Computed values

1. F migration along the hcp Ru (10-11)[1-210] symmetric tilt GB: DFT-r2SCAN (remark: this method missed its lab check) Em(F_Ru–V_Ru) along [1-210] 2.50 eV, Em(F_Ru–V_Ru) along [10-1-2] 3.08 eV, fluorine interstitial migration energy in the [1-210] direction 0.53 eV, fluorine interstitial migration energy in the [10-1-2] direction 1.80 eV